Calculated properties

LAK on r²SCAN geometries run on amorphous InGaZnO4 (cooled at 3 K/ps), O atom (neighbours Ga at 1.84 Å (which has 4 O), In at 2.10 Å (6 O), In at 2.12 Å (5 O); 2.5 Å from the defect) at interstitial H (charge -1; as H on metal; nearest metals Zn at 1.8 Å, In at 2.0 Å, In at 2.4 Å, Ga at 2.7 Å and Ga at 2.7 Å) (remark: such values missed their lab check; a learned potential made the glass; usually not the lowest form at this charge) finished: quadrupole coupling C_Q of ¹⁷O = 3.33 MHz, field-gradient asymmetry η = 0.50